Computed values

Within r²SCAN, Hf2O3 (101) (P-4m2, tetragonal) is found to have a surface energy of 1.61 J/m². Within r²SCAN, Ti2MgN3 (010) (Immm, orthorhombic) is found to have a surface energy of 1.27 J/m². Within r²SCAN, the (110) surface of FeSi2 (P4/mmm) is found to have a surface energy of 1.77 J/m². Within r²SCAN, the (0001) surface of Ni3BeSi4 (R-3m) (no spin) is found to have a surface energy of 1.60 J/m².